DFT (r2SCAN) run on Ca3MgSnTe5 [R3m] finished: K0 = 42 GPa